Calculations on polar Pca2₁ ZrO2 with cation-site fractions of 6.25% Ba and 12.5% Nb (stress-free, one quasi-random Zr26Nb4Ba2O64 cell, uniform polarization reversal with the polar and spacer layers swapping roles) with r²SCAN+rVV10 (remark: this method missed its lab check; real films switch at far lower fields) yield an Ec,int from the path's maximum slope, forward direction of 9.6 MV/cm and an Ec,int from the path's maximum slope, backward direction of 7.6 MV/cm. Calculations on a surface Zn atom (bonded to 4 O, and to O of the adsorbate; 1.1 Å below the adsorbate-free surface's top heavy atom) beside the adsorbed product of the step OH* + H2O2 → OOH* + H2O on hydroxyl-terminated wurtzite ZnO(0001) with bridging OH at a surface density of 5.6 nm⁻² (coverage 0.92 per nm²) with PBEsol ΔSCF on r²SCAN+rVV10 geometries (remark: the slab has an unscreened polarization field; the slab's own field lowers the top's lines by roughly 0.2 eV against the substrate's; its calibration, in a metal, may not carry over; the product may have lower forms) yield a binding energy Eb of the zinc 2p3/2 level with respect to the vacuum level of the surface without adsorbates (calibrated to one measured line) of 1024.28 eV. Calculations on gaseous MoCp(allyl) (name: (allyl)(cyclopentadienyl)molybdenum) with G0W0@ωB97X-D3(BJ)//ωB97X-D3(BJ) (remark: not checked against measurements; a ground state's spin is unsure) yield a BE of occupied level 13 (levels counted from the highest, degeneracies grouped) of 15.5 eV, a BE of occupied level 14 (levels counted from the highest, degeneracies grouped) of 17.7 eV, a BE of occupied level 15 (levels counted from the highest, degeneracies grouped) of 17.9 eV, a BE of occupied level 16 (levels counted from the highest, degeneracies grouped) of 18.2 eV, a BE of occupied level 17 (levels counted from the highest, degeneracies grouped) of 20.9 eV and a BE of occupied level 18 (levels counted from the highest, degeneracies grouped) of 22.7 eV. With optB88-vdW//rev-vdW-DF2, we obtain for Al(CH3CH(CH2)CH3)2F adsorbed on Al-terminated Ni2Al3(10-11) (remark: the same calculation in rev-vdW-DF2 missed its lab check on binding energies) a harmonic-oscillator adsorption free energy at 10 Pa, 200 °C of -0.89 eV, a harmonic-oscillator adsorption free energy at 10 Pa, 300 °C of -0.59 eV and a harmonic-oscillator adsorption free energy at 10 Pa, 400 °C of -0.30 eV. Calculations on B on In's site in InAl3P4 in P-43m (an ordered alloy, with the pure elements as reservoirs) with rev-vdW-DF2 with HSE06 band edges (remark: not checked against measurements) yield a formation energy (EF = Eg/2) of 0.76 eV and a lowest-formation-energy charge state at midgap of 0.00 e. With r²SCAN+rVV10, we obtain for an O atom (bonded to 2 O) of intact adsorbed O3 on surface of dried amorphous SiO2, with exposed Si atoms under strain and 1.4 free OH per square nanometre (coverage 0.69 per nm²) (remark: one small patch, and a learned potential made the glass; the surface is metastable, as it has a lower form) a shortest O-O bond distance of 1.23 Å, a maximum bond distance r_max(O–O) of 1.46 Å and a height z (z = 0 at the top heavy atom of the adsorbate-free surface) of 1.2 Å. With DD-PBE0 on HSE06 geometries, we obtain for substitutional K on the Al site (KAl) in w-aluminum nitride (charge +1, spin 3/2, about C3v symmetry, nucleus: K with 5 N at 2.33 to 2.92 Å, part of the defect, 2.33 Å from the atom with the most spin) (remark: a state with opposed spins is lower; the ground state is unsure) a CQ(³⁹K) of -6.61 MHz and a N↑ − N↓ in the atom's Voronoi cell of 0.133 electrons. With r²SCAN, we obtain for the vacancy-C pair (VAs–CAs) in ZB gallium arsenide (net spin 0 μB at charge 0 and 1 μB at charge -1, in a metastable form at charge 0) (remark: one charge is never the lowest (negative U); such values missed their lab check) a full width at half maximum of the emission band at 0 K for hole capture at charge -1 of 0.12 eV. With r²SCAN+rVV10, we obtain for a short-circuited capacitor of tetragonal P4mm BaTiO3 (001) between a SrO-terminated SrRuO3(001) bottom electrode and an Al(001) top electrode (17 cation planes thick, ending in TiO2, cubic perovskite SrRuO3 and fcc Al strained to fit the film, abrupt single-domain model, polarized away from the top interface) (remark: not checked against measurements; an electrode reconstructed; sensitive to spin; carriers spilled into the film in r2SCAN+rVV10, so barriers and fields reflect a pinned band edge, not the interface) an Ez in the film (+z along the out-of-plane polarization) of 1.2 MV/cm. Calculations on [Sc(SO4)2(H2O)4]− in water (pentagonal bipyramidal, singlet, ligand bound by 3 sulfuryl O; ligand, in any protonation state: sulfate) with B3LYP-D4/C-PCM with no outer waters yield a highest harmonic frequency of 3841 cm^-1. Calculations on an O atom (bonded to 2 In and 2 Ga; 2.74 Å from the defect) at interstitial H (charge -1; as a hydroxyl; nearest metals Ga at 2.3 Å, Ga at 2.6 Å, In at 2.6 Å, Ga at 2.6 Å and In at 2.7 Å) in a-InGaO (In:Ga = 1:1) with r²SCAN (remark: such values missed their lab check; a learned potential made the glass; metals trap two of the electrons, and in HSE06 such forms are almost never as stable as charge +1; includes a lasting rearrangement of the glass) yield a nuclear quadrupole coupling constant C_Q of ¹⁷O of -1.88 MHz and an EFG asymmetry parameter η of 0.07. With r²SCAN, we obtain for Ru on Si's site at the 90° Shockley partial in silicon in Fd-3m (Burgers vector 1/6⟨112⟩, line along ⟨110⟩, glide plane (111), core structure: glide set, with the single-period reconstruction, one defect per 15.4 Å of line) a nearest-neighbor distance of Ru in bulk, q = 0 of 2.31 Å, a net charge on the ruthenium atom from Löwdin population analysis, for the bulk defect with total charge 0 of 0.07 e and a relaxation volume in the bulk, charge state 0 of -2.9 Å³. With HSE06 + a hydrogenic model with r²SCAN's band mass, we obtain for substitutional Mg on the Bi site (MgBi) in tellurobismuthite (bismuth telluride) (remark: spin-orbit coupling matters here, and is left out; this method missed its lab check) a (0/−) thermodynamic transition level above the valence band edge of 0.00 eV and a (0/−) thermodynamic transition level below the conduction band edge of 0.86 eV. Calculations on tetragonal P42/nmc HfO2 with Al and Nb substituting 6.25% and 6.25% of the cations, respectively (clamped to the polar phase's (001) plane at 0% biaxial strain, in its own lowest orientation, one quasi-random Hf28Al2Nb2O64 cell) with r²SCAN+rVV10 (remark: the tetragonal cell is distorted, and is tetragonal only on average) yield a (σxx + σyy)/2 with z along the plane normal, tensile positive of -1.6 GPa. Calculations on a Zn atom (bonded to 4 O; 3.43 Å from the defect) at an O vacancy with one H 3.4 Å away (charge -1; as H on metal; the missing O was bonded to 3 In and 1 Zn; the metals nearest to the vacant site are In at 1.7 Å, Zn at 2.0 Å, Zn at 2.2 Å, Zn at 2.7 Å and Zn at 3.0 Å) in amorphous In-Zn oxide (In:Zn = 1:3) with LAK on r²SCAN geometries (remark: such values missed their lab check; a learned potential made the glass; it may ionize in a larger cell; metals trap two of the electrons, and in HSE06 such forms are almost never as stable as charge +1) yield a C_Q (e²qQ/h) of ⁶⁷Zn of -8.7 MHz. With RPBE at r²SCAN's lattice, we obtain for the H-C pair (H_i–C_As) in B3 aluminum arsenide (charge 0, C3v symmetry, local vibrational mode: the highest of 9, mainly a stretch of C-H) a harmonic vibrational frequency (64-site supercell, single k-point) of 2724 cm^-1. Calculations on an ordered monolayer of the alcohol C12H26O (R-OH → RO* + ½ H2, R = dodecyl) on adsorbate-free Cu(100) surface with rev-vdW-DF2 (remark: this kind of calculation missed its lab check) yield a surface coverage that minimizes the energy per molecule (out of 3.94, 4.51 and 5.26) of 4.51 molecules/nm². Calculations on the H-Sc pair (H_i–Sc_Hf) in HZO in Pc (polar orthorhombic phase, Hf and Zr in alternate (001) planes, charge -1, spin 1/2, about C1 symmetry, nucleus: Zr with 7 O at 2.04 to 2.29 Å, 3.55 Å from the atom with the most spin) with PBEsol on HSE06 geometries (remark: not checked against measurements; this charge is never the stable one) yield a ⁹¹Zr quadrupole coupling constant CQ of 20.3 MHz. With HSE, we obtain for the vacancy-Cl pair (VO–ClO) in monoclinic zirconia in P21/c (charge 0, spin 1/2, on the O site with 3 Zr at a mean 2.09 Å and the O site with 3 Zr at a mean 2.09 Å, about C1 symmetry, nucleus: Zr with 7 O at 2.06 to 2.25 Å, 3.36 Å from the atom with the most spin) (remark: not checked against measurements) a ⁹¹Zr quadrupole coupling constant CQ of -27.4 MHz and an EFG asymmetry parameter η of 0.60. Calculations on CH3OH(a) → CH3(a) + OH(a) on chlorine-precovered molybdenum (321) at 7.2 Cl nm⁻² (1.11 nm² cell) with RPBE//rev-vdW-DF2 (remark: any barrier to entering the layer is left out) yield an apparent activation barrier, referenced to the gas-phase reactant of 0.80 eV. Calculations on the ligand transfer F* + SiCl4 → Cl* + SiFCl3, which hands Cl to a top Al atom (originally bonded to 3 O and 3 F; already with 2 Cl in place of as many F) on F-terminated α-Al2O3(0001) (15.3 F/nm²) (1.37 nm² cell) with rev-vdW-DF2//r²SCAN+rVV10 (remark: not checked against measurements) yield an adsorption energy before reaction (negative if bound) of -0.31 eV. Calculations on tetragonal P42/nmc ZrO2 with La and Nb substituting 6.25% and 6.25% of the cations, respectively (clamped to the polar phase's (001) plane at -2% biaxial strain, in its own lowest orientation, one quasi-random Zr28La2Nb2O64 cell) with HSE06 on r²SCAN+rVV10 geometries (remark: not checked against measurements) yield a highest occupied state relative to that of the polar Pca2_1 film (anion alignment) of -0.12 eV and an anion-aligned conduction band edge, with the polar Pca21 film's conduction band edge as zero of 0.04 eV. Calculations on the etch step *In + *OH + HF(g) + H2O(g) → *In-F + H2O(g) + H2O(g) (HF turning OH into H2O, with H2O as the proton's relay) on bixbyite-phase In2O3(111) after hydroxylation, with 3.4 μ-OH per nm² (1.78 nm² cell) with RPBE//r²SCAN+rVV10 (remark: not checked against measurements; includes a rearrangement after desorption) yield a total desorption energy of the two gaseous products of 0.70 eV. With CCSD(T)//ωB97X-D3(BJ), we obtain for gaseous TaF4(NHMe) (name: tetrafluoro(methylamido)tantalum) (remark: not checked against measurements) a vertical IP of 10.54 eV, an adiabatic ionization energy of 9.39 eV, a VEA of 0.23 eV, an adiabatic electron affinity Eea of 0.76 eV and a vertical detachment energy (VDE) of the anion of 1.39 eV.